{"compound": "gas-phase abstraction Al(CH3CH(CH3)O)(CH3)2 + OH → Al(CH3CH(CH2)O)(CH3)2 + H2O", "method": "ωB97X-D3(BJ)", "q_Hirshfeld(Al) in product 1 [e]": 0.60, "length of the new oxygen–hydrogen bond in the second reaction product [Å]": 0.96, "Mayer bond order of the new O-H bond in the second product": 1.00, "Hirshfeld atomic charge of O in the second reaction product [e]": -0.33}
{"compound": "slab model of the antipolar orthorhombic Pbca ZrO2 (100) surface (free-standing, 5 cation layers)", "system": "indices in the a, b, c = 10.1, 5.3, 5.1 Å setting, adsorbate-free", "method": "HSE06 on r2SCAN+rVV10 geometries", "remark": "this method missed its lab check; it may have no barrier to the lower form; only metastable; the k-mesh can miss a band edge", "ionization energy from the bulk VBM at the surface with the higher vacuum level [eV]": 8.52, "bulk-referenced ionization potential on the side with the lower vacuum level [eV]": 8.42}
{"compound": "w-Al0.67Sc0.33N(0001) capacitor (Pt(111) electrodes, shorted, V = 0)", "system": "8 cation planes thick, ordered alloy with zigzag chains of the rarer cation, fcc Pt strained to fit the film, abrupt single-domain model, with 1/3 H added for each outermost cation at its top interface, polarized away from the top interface", "method": "LDA on r2SCAN+rVV10 geometries", "remark": "the same calculation in HSE06 missed its lab check", "conduction-band offset from the electrode Fermi level (P away from the interface) [eV]": 1.68, "n-type Schottky barrier with polarisation pointing towards the interface [eV]": 1.80, "depth of the valence-band maximum below the electrode Fermi level (P away from the interface) [eV]": 1.14, "φ_Bp at the interface where P points from the film into the electrode [eV]": 1.02}
{"compound": "elementary step CpH* → (Cp)* + H* over Mo(321)", "method": "harmonic transition-state theory on r2SCAN+rVV10//rev-vdW-DF2", "remark": "the same calculation in rev-vdW-DF2 missed its lab check on barriers", "log10 of the forward rate constant in s⁻¹ at 200 °C": 10.1, "log10 of the forward rate constant in s⁻¹ at 300 °C": 10.7, "log10 of the forward rate constant in s⁻¹ at 400 °C": 11.1, "log10(k_rev/s⁻¹) at 300 °C, per site at unit coverages": -0.6, "log10 of the reactive sticking coefficient at 300 °C": 0.0}
{"compound": "CoCl2(10-14) slab with one more CoCl2 unit", "system": "reaction Co(py)2* + 2 Cl* → CoCl2(py)2(g) (py = pyridine) at the added Co atom (originally bonded to 4 Cl), 1.49 nm² surface cell", "method": "r2SCAN+rVV10", "remark": "not checked against measurements", "energy change on desorption of the etch product [eV]": 1.68}
{"compound": "gas-phase bond fission CHF2CHF2 → 2 CHF2", "system": "parent molecule: 1,1,2,2-tetrafluoroethane", "method": "CCSD(T)//ωB97X-D3(BJ)", "remark": "not checked against measurements", "BDE at 0 K [eV]": 4.03}
{"compound": "am-InGaZnO4", "system": "Ga atom (with a share of the trapped electrons; neighbours O at 1.84, 1.84 and 1.94 Å; nearest metal Ga at 2.60 Å; 2.92 Å from the defect) at an O vacancy holding one H (charge -1; as H on metal; the missing O was bonded to 1 In, 1 Ga and 1 Zn; nearest metals Zn at 2.0 Å, In at 2.1 Å, Ga at 2.2 Å, Ga at 2.6 Å and Ga at 2.9 Å)", "method": "HSE06 ΔSCF on r2SCAN geometries", "remark": "not checked against measurements; a learned potential made the glass; it may ionize in a larger cell; metals trap two of the electrons, and in HSE06 such forms are almost never as stable as charge +1; without the cell's charged background, about 0.2 eV higher per unit of positive charge", "Ga 2p XPS binding energy shift vs. the mean over Ga atoms in the defect-free film [eV]": -0.72}
{"compound": "reaction NiCp2(g) + SiH4(g) → NiSi(s) + 2 CpH(g) + H2(g)", "method": "ωB97M-V with measured sublimation enthalpies and rev-vdW-DF2's formation energy of the solid", "remark": "this method missed its lab check", "enthalpy change of the reaction at 298 K [eV]": -1.95}
{"compound": "rearranged OH-terminated amorphous Al2O3 after adsorption of 0.9 HF/nm²", "system": "1.11 nm² surface cell", "method": "r2SCAN+rVV10", "remark": "a rebuilt layer, which a real surface needn't reach; one patch of a glass that a learned potential made", "Q_Bader (mean, before modification) of surface Al that ends up bonded to 1 added F [e]": 2.57, "final-state mean Bader charge of surface aluminum bonded to 1 added F [e]": 2.59, "mean Al–O back-bond length before modification, for back bonds that stay intact, surface Al bonded to 1 of the added F [Å]": 1.834, "avg. Al-O back bond length, modified surface, intact bonds, surface Al with 1 added F [Å]": 1.801}
{"compound": "a free-standing (001) film of 6 cation layers cut from polar orthorhombic (Pca21) HfO2", "system": "polar axis c, 1×2 cell, with 2 × (OH⁻ added on the positive face and H⁺ added on the negative face), doped with 1 La for Hf and 1 interstitial H per 52 Å² cell, dopants in the outermost cation layer at the polarization's positive face", "method": "one-shot HSE06 on r2SCAN+rVV10 orbitals and geometries", "remark": "the same calculation in r2SCAN+rVV10 missed its lab check; includes a lasting rearrangement of the host", "energy change on moving La from the middle of the film to the given site (negative if favorable) [eV per La]": -1.877}
{"compound": "heavily niobium-doped In2O3 (Ia-3) with 6.25% indium-site substitution (1.9×10²¹ cm⁻³)", "system": "ordered neutral dopants, site CN = 6 (O neighbors), undoped-host lattice (r2SCAN), site sym. 2, w/o SOC", "method": "LAK on r2SCAN geometries", "remark": "the same calculation in HSE06 missed its lab check; another form is close in energy, and other methods may prefer it; the Fermi level is uncertain", "Fermi level relative to the valence band maximum [eV]": 3.636, "optical band gap widening [eV]": 1.738}
{"compound": "gaseous SnFI2⁻", "system": "singlet, anion of: fluorodiiodotin", "method": "ωB97X-D3(BJ)", "harm. freq. (mode 1/6, ascending) [cm^-1]": 50, "harm. freq. (mode 2/6, ascending) [cm^-1]": 112, "harm. freq. (mode 3/6, ascending) [cm^-1]": 120, "harm. freq. (mode 4/6, ascending) [cm^-1]": 174, "harm. freq. (mode 5/6, ascending) [cm^-1]": 183, "harm. freq. (mode 6/6, ascending) [cm^-1]": 518}
{"compound": "RuCpEt(CO)2 adsorbed on amorphous HfO2 with 6.7 OH per nm²", "system": "undissociated, 0.84 molecules/nm²", "method": "r2SCAN+rVV10", "remark": "one small patch, and a learned potential made the glass", "deformation energy of the surface [eV]": 0.03, "ΔE_def of the adsorbate [eV]": 0.05, "adsorbate-slab interaction energy, excluding deformation energies [eV]": -1.15, "nonlocal correlation contribution to the adsorption energy (dispersion) [eV]": -0.66}
{"compound": "Ir(EtCp)(chd) adsorbed on Ir(111) precovered with 5.6 NH per nm²", "system": "1.61 nm² cell, chd: 1,3-cyclohexadiene", "method": "r2SCAN+rVV10//rev-vdW-DF2", "remark": "the same calculation in rev-vdW-DF2 missed its lab check on clean surfaces; the layer has a lower arrangement that the search missed; the search may have missed a lower arrangement of the layer", "ΔE_ads (negative for stable adsorption) [eV]": -1.29}
{"compound": "ruthenium aluminide", "space_group": "Pm-3m, #221", "system": "Cl trapped at a vacancy of Ru, Cl with 8 Al and 3 Ru neighbors, including Ru vacancy formation, chemical potentials from gaseous Cl2 for Cl and the pure element for Ru", "method": "DFT (r2SCAN)", "remark": "not checked against measurements", "dissolution energy neglecting zero-point vibrations [eV]": 2.90, "heat of solution with zero-point correction [eV]": 2.91}
{"compound": "gaseous AlMe2(vinyl)", "system": "name: dimethyl(vinyl)aluminium", "method": "r2SCAN-D4//ωB97X-D3(BJ)", "remark": "not checked against measurements; the ion is at best metastable", "adiabatic EA [eV]": 0.20, "anion VDE [eV]": 0.87}
{"compound": "interstitial hydrogen near the interface between amorphous HfO2 and monolayer WS2", "system": "0.4 Å into the monolayer WS2 from interface 2, bonded to 1 O at charge +1, bonded to 1 Hf at charge -1", "method": "HSE06+D3(BJ)", "remark": "one site in one model", "total spin magnetization in charge state 0 [μB]": 1, "nearest-neighbour distance of the H atom (H–S), q = 0 [Å]": 1.418, "IAO charge of the H atom, charge state 0 [e]": 0.02, "largest atomic Hirshfeld spin population, on W, charge state 0 [μB]": 0.50}
{"compound": "amorphous SiO2 surface bearing 4.1 OH groups per nm²", "system": "reaction O-H* + (O)2TaCl3* → (O)3TaCl2* + HCl (later ligand exchange; following O-H* + TaCl5 → O-TaCl4* + HCl and then O-H* + O-TaCl4* → (O)2TaCl3* + HCl; the grafted Ta is bonded to two O of the surface), 1.45 nm² surface cell", "method": "transition-state theory on ωB97M-V//r2SCAN+rVV10", "remark": "r2SCAN+rVV10 missed its lab check on barriers; may be largely strain; one patch of a glass that a learned potential made", "log10 of k in 1/s for the activated step at a temperature of 100 °C": -2.9, "log10 of k in 1/s for the activated step at a temperature of 200 °C": 0.3, "log10 of k in 1/s for the activated step at a temperature of 300 °C": 2.3, "log10 of k in 1/s for the activated step at a temperature of 400 °C": 3.8}
{"compound": "gas-phase reaction V(NEt2)4 → V(NEt2)3 + NEt2", "method": "a collision-limit estimate on ωB97M-V//PBE0-D3(BJ)", "remark": "not checked against measurements", "upper bound on log10(k∞/s⁻¹) at 200 °C": -8.7, "upper bound on log10(k∞/s⁻¹) at 300 °C": -3.5, "upper bound on log10(k∞/s⁻¹) at 400 °C": 0.2}
{"compound": "a-Si3N4 with 4.3 NH2/nm² and 4.3 NH/nm²", "system": "reaction MeSH → SMe* + H* (by S-H scission, opening one of the surface's Si-N bonds; MeSH = methanethiol), 10 Pa gas pressure, 1.16 nm² cell", "method": "transition-state theory on HSE06-D3(BJ)//r2SCAN+rVV10", "remark": "r2SCAN+rVV10 missed its lab check on sticking probabilities; its edge-sharing tetrahedra may be unusually reactive; one patch of a glass that a learned potential made; the product can fall back, so it assumes a further step that takes 1 s; the slab has a lower form; with estimated vibrations", "log10 of the net rate per site in s⁻¹ at 150 °C, ignoring competing reactions": -5.9, "log10 of the net rate per site in s⁻¹ at 250 °C, ignoring competing reactions": -7.1, "log10 of the net rate per site in s⁻¹ at 350 °C, ignoring competing reactions": -7.9, "log10 of the net rate per site in s⁻¹ at 450 °C, ignoring competing reactions": -8.5}
{"compound": "Si-Si bond oxidation in an aqueous medium with HO2⁻ as the oxidant (silicon represented by a SiHF2-SiH3 cluster)", "system": "stepwise oxidative pathway, 1 M etchant, 3 added explicit waters", "method": "B3LYP-D4/C-PCM", "remark": "this method missed its lab check; another path, with a much lower barrier, may be taken instead", "free-energy increase ΔG at 25 °C between the two states identified by ωB97M-V as setting the barrier [kJ mol⁻¹]": 27.2}
{"compound": "α-AlF3 (11-20) surface", "system": "top Al atom (originally bonded to 5 F) carrying 3 CH3 (the surface has 3 F fewer), 1.39 nm² surface cell", "method": "r2SCAN+rVV10", "remark": "a state may be metastable; includes a rearrangement of the surface", "Bader partial charge on the aluminum atom [e]": 2.41, "overall QTAIM (Bader) charge of the ligands [e]": -2.26, "Al atom outward displacement [Å]": 1.61, "bond length from the Al atom to its nearest bonded surface atom [Å]": 1.87, "residual coordination number of the Al atom to the surface": 1}
{"compound": "layered hexagonal AlN doped with 20.8 cat% Sc, held flat", "system": "fully relaxed, single Al38Sc10N48 SQS", "method": "DFT (LDA)", "a-axis length [Å]": 3.358, "cell length c [Å]": 4.189}
{"compound": "gas-phase ion-pair dissociation e⁻ + CFBrI2 → CFBrI⁺ + I⁻ + e⁻", "method": "B2GP-PLYP-D3(BJ)//ωB97X-D3(BJ)", "remark": "not checked against measurements", "E_th (thermochemical, 0 K) [eV]": 6.69}